formula; symmetry; system; functional; remark; result
cyclo[C(CHCH)CHCHCHCH](ads) + O(ads) → cyclo[C(CHCH)CCHCHCH](ads) + OH(ads) on Ir(211); -; -; RPBE//rev-vdW-DF2; not checked against measurements; reaction energy (each species adsorbed separately) 0.42 eV
In-Zn-O in the amorphous phase (In:Zn at. ratio 5:1); -; 102 O atoms, quenched structure 2, no defects; DFT-r2SCAN; "not checked against measurements; a learned potential made the glass"; "standard deviation over atoms of the initial-state O 1s shift 0.29 eV; lowest initial-state O 1s binding-energy shift (relative to their mean) -0.65 eV; highest initial-state O 1s binding-energy shift (relative to their mean) 0.62 eV"
near-interface N dangling bond with three Ga back bonds for SiO2 on polar-oriented GaN; -; 1.0 Å into the GaN from interface 2, the N face, (000-1), of GaN against SiO2, total charge 0, reaction: N• + H2 → N-H + H; HISS; "one path at one site in one model; the reactants have a lower arrangement; not checked against measurements"; forward barrier 0.55 eV
am-InGaZnO4 with a surface OH concentration of 6.9 per nm²; -; F atom (bonded to Ga and Zn of the surface) of reacted F2 (split into F (on Ga and Zn) and F (on Ga)), surface concentration Γ = 0.86 nm⁻²; HSE06 ΔSCF on r2SCAN+rVV10 geometries; "not checked against measurements; one small patch, and a learned potential made the glass; the surface is metastable, as it has a lower form; other products may be lower"; core-level F 1s binding-energy shift (relative to F bonded to F in gaseous F2) -8.16 eV
the gas-phase dissociative ionization e⁻ + TeH(OMe) → Te(OMe) + H⁺ + 2 e⁻; -; -; PBE0-D3(BJ)//ωB97X-D3(BJ); not checked against measurements; thermochemical threshold energy at 0 K 16.18 eV
diamond-cubic Ge; Fd-3m; substitutional silver (Ag_Ge), μ_tot(q = -1) = 2 μB, μ_tot(q = -2) = 1 μB; HISS; "the spin is unsure; such values missed their lab check"; "vertical emission energy if radiative (electron capture at charge -1) 0.28 eV; vertical photoionization energy (electron release from charge -2) 0.49 eV; vertical emission energy if radiative (hole capture at charge -2) 0.58 eV; vertical photoionization energy (hole release from charge -1) 0.78 eV"
amorphous HfO2 with 6.7 OH per nm²; -; "reaction [C4H9O3P]H* + Hf(NMe2)4 → [C4H9O3P]Hf(NMe2)3* + HNMe2 (Hf(NMe2)4 = tetrakis(dimethylamido)hafnium) at a full inhibitor layer of butylphosphonic acid (bound by BuPO3H2 + OH* → PC4H10O3* + H2O; 3.3 per nm²), less one molecule per cell,, 1.19 nm² cell"; rev-vdW-DF2//r2SCAN+rVV10; "not checked against measurements; one patch of a glass that a learned potential made"; "reaction energy (from the separated reactants to the adsorbed products) -1.68 eV; reaction energy (from the separated reactants to the separated products) -0.87 eV"
gas-phase negative ion formation via e⁻ + SiCl3(NSi2H6) → SiCl2(NSi2H6)⁻ + Cl; -; -; CCSD(T)//ωB97X-D3(BJ); not checked against measurements; thermochemical threshold energy at 0 K 2.13 eV
a Ge dangling bond (backed by two Si and one Ge) near the interface of SiO2 on relaxed Si0.75Ge0.25(001); -; 0.9 Å into the Si0.75Ge0.25 from interface 1; DFT-HSE06; one site in one model; "net spin moment (charge state 0) 1 μB; length of the Ge atom's shortest bond, to Si (charge state 0) 2.399 Å; intrinsic atomic orbital (IAO) charge of the Ge atom (charge state 0) -0.11 e; largest Hirshfeld spin of one atom, on Ge (charge state 0) 0.60 μB"
RhCl(PF3)(ads) → Rh(PF3)(ads) + Cl(ads) on Si-terminated RhSi(011) (MnP type, axes b < a < c); -; -; optB88-vdW//rev-vdW-DF2; this method puts whole depositions too far uphill; reaction energy (each species adsorbed separately) -0.16 eV
amorphous In-Zn oxide (In:Zn = 1:1); -; "Zn atom (with a share of the trapped electrons; neighbours O at 1.93, 1.95 and 2.02 Å; nearest metal In at 2.64 Å; 2.88 Å from the defect) at interstitial H (charge -1; as a hydroxyl; nearest metals Zn at 2.4 Å, Zn at 2.6 Å, Zn at 2.7 Å, Zn at 2.7 Å and Zn at 2.9 Å)"; LAK ΔSCF on r2SCAN geometries; "not checked against measurements; a learned potential made the glass; it may ionize in a larger cell; metals trap two of the electrons, and in HSE06 such forms are almost never as stable as charge +1; includes a lasting rearrangement of the glass; without the cell's charged background, about 0.2 eV higher per unit of positive charge"; core-level Zn 2p binding-energy shift (relative to its element's mean in the defect-free film) -0.47 eV
gaseous ReOBr⁺; -; quartet, cation of: bromooxorhenium; ωB97X-D3(BJ); -; "Hirshfeld charge on the Re atom 0.94 e; Hirshfeld charge on the O atom -0.11 e; Hirshfeld charge on the Br atom 0.17 e; Hirshfeld spin population on the Re atom 2.81; Hirshfeld spin population on the O atom 0.03; Hirshfeld spin population on the Br atom 0.16"
reaction Mo(N(CH3)2)4* + O* → Mo(CH3NCH2)(N(CH3)2)3* + OH* on Mo(110) precovered with 4.6 O per nm²; -; 1.75 nm² of surface per periodic cell; r2SCAN+rVV10//rev-vdW-DF2; the same calculation in rev-vdW-DF2 missed its lab check on clean surfaces' barriers; activation barrier from the separately adsorbed reactants 1.35 eV
AsB; F-43m; antimony on an arsenic site at a coherent twin boundary (CTB) on (111), rotation twin, q = 0; r2SCAN (VASP); -; "Bader charge of Sb (on the site nearest the fault plane) 0.5 e; shortest Sb-B distance (on the site nearest the fault plane) 2.205 Å; displacement of Sb off its site (on the site nearest the fault plane) 0.01 Å; Bader charge of Sb (far from the fault) 0.5 e; shortest Sb-B distance (far from the fault) 2.203 Å; displacement of Sb off its site (far from the fault) 0.00 Å"
HfO4Si; I4_1/amd; oxygen divacancy (V_O–V_O), charge -1, spin 1/2, about C1 symmetry, nucleus: Hf with 7 O at 2.11 to 2.28 Å, 3.49 Å from the atom with the most spin; DFT-HSE06; this charge is never the stable one; "net spin on the atom (in its Voronoi cell) 0.131 electrons; net s spin on the atom (in its PAW sphere) 0.002 electrons; net p spin on the atom (in its PAW sphere) 0.003 electrons; net d spin on the atom (in its PAW sphere) 0.097 electrons"
Mo(NMe2)4 adsorbed on Ru(0001), with a quarter layer of O in hcp hollows (2×2); -; coverage 0.99 per nm², intact; rev-vdW-DF2; partly dissociated, with a bond stretched by over 18%; shortest bond from adsorbate Mo to surface Ru 2.50 Å